Pd5Se [P-1] by r2SCAN -> Debye temperature from elastic constants 247.6 K
Cu2CdSnBi2 [P-4m2] by MACE-MPA-0 (machine-learned potential) -> Debye temperature from elastic constants 134.4 K
Ca6SiGeO2 [Fm-3m] by MACE-MPA-0+D3(BJ) (machine-learned potential) -> Debye temperature from elastic constants 474.7 K
W3Ta2MoAl2 [Pm] by r2SCAN -> Debye temperature from elastic constants 401.5 K